## ordered Cd0.5Hg0.5S [C2, No. 5]
HSE06+D3(BJ) results
remark: doubtful: it includes the strain energy of another functional's geometry
ΔE_mix vs. P3221 HgS and P3221 CdS: 18.65 meV atom⁻¹

## CdHg2S3 [P1, No. 1]
r²SCAN+D3(BJ) results
remark: doubtful
ΔE_mix vs. P3221 HgS and P3221 CdS: 21.23 meV atom⁻¹